Simulation summary

hybrid DFT (HSE06) run on Fr2I5Na3(010) surface (space group C2/m, monoclinic), t_film = 4.9 Å finished: electron affinity χ = 1.45 eV
r2SCAN+D3(BJ) run on ordered CdS0.4Se0.6(100) surface (space group I-4m2, tetragonal), t_film = 6.3 Å finished: electron affinity χ = 3.97 eV
HSE03 run on AlGaSe3, nanosheet finished: electron affinity χ = 4.28 eV
hybrid DFT (HSE06) run on celestine (strontium sulfate), (001)-oriented surface, t_film = 10.3 Å finished: electron affinity χ = 1.33 eV
hybrid DFT (HSE06) run on Ac2S2Te(10-11) surface (space group P-3m1, trigonal), t_film = 11.1 Å finished: electron affinity χ = 1.51 eV
hybrid DFT (HSE06) run on SrCa8Bi6 (space group R-3), (0001) surface, 14.5 Å film finished: electron affinity χ = 2.25 eV
hybrid DFT (HSE06) run on corundum-type titanium(III) oxide(11-20) surface, t_film = 7.6 Å (remark: doubtful: this k-mesh is coarse for a metal) finished: electron affinity χ = 3.34 eV
DFT-PBEsol run on InN3Sc2(100) surface (space group Pmmn, orthorhombic), t_film = 9.6 Å finished: electron affinity χ = 3.73 eV